1. yttrium aluminum sulfide Y₂AlS [No. 63]: r²SCAN absorption of a small sphere in water (400 to 700 nm) 30 μm²/μm³, absorption of a small sphere in water (700 to 1350 nm) 8.5 μm²/μm³
2. V5Cr6Mn [Cmmm]: r²SCAN mean Bader basin volume (V) 11.6 Å³, mean Bader basin volume (Cr) 13.7 Å³, mean Bader basin volume (Mn) 13.9 Å³
3. intermetallic ScMg₅Ga₆ [No. 71]: r²SCAN plasma frequency 6.24 eV, rms Fermi velocity 9.01 ×10⁵ m/s, resistivity times mean free path 11.9 ×10⁻¹⁶ Ω m², lowest plasma frequency 6.04 eV, highest plasma frequency 6.40 eV, resistivity times mean free path along best axis 11.7 ×10⁻¹⁶ Ω m²
4. yttrium hafnium iridium oxide YHfIrO₆ [No. 163]: r²SCAN shear modulus 66.9 GPa, Young's modulus 176 GPa, Poisson ratio 0.32, density 7.91 g/cm³, hydrostatic bulk modulus 155 GPa, universal anisotropy index 0.56
5. intermetallic Y₆Au₅Sn [No. 65]: r²SCAN mean Bader basin volume (Y) 15.9 Å³, mean Bader basin volume (Au) 31.1 Å³, mean Bader basin volume (Sn) 33.1 Å³
6. iridium niobium sulfide IrNb₃S₆ [No. 182]: r²SCAN states at the Fermi level per eV per atom of its element (Ir 5d) 0.50, states at the Fermi level per eV per atom of its element (Nb 4d) 0.38, states at the Fermi level per eV per atom of its element (S 3p) 0.095
7. Sn5O2(PO4)2 [P-1]: HSE calculated least direct gap 3.54 eV, calculated band gap with spin-orbit coupling 3.53 eV, calculated least direct gap with spin-orbit coupling 3.53 eV
8. zirconium indium carbide Zr₄InC₃ [No. 194]: r²SCAN reflectance (450 nm) 43 %, reflectance (550 nm) 48 %, reflectance (633 nm) 50 %, reflectance (650 nm) 50 %